Compound	System	Method	Remark	Minimum bond distance r_min(Hf–O) [angstrom]	Longest Hf–O bond length [angstrom]	Minimum bond distance r_min(Hf–F) [angstrom]	Longest Hf–F bond length [angstrom]	Hf–I bond length to the adsorbate [angstrom]
fluorinated monoclinic HfO2(-111), with 18.3 F per nm²	surface Hf atom (bonded to 3 O and 4 F, and to I of the adsorbate; 2.3 Å below the adsorbate-free surface's top heavy atom) beside intact adsorbed HfI4, coverage 0.76 per nm²	r2SCAN+rVV10	the surface is metastable, as it has a lower form; at best metastable, as a reacted form is lower; a bond of the surface opens	1.98	2.26	2.12	2.25	2.96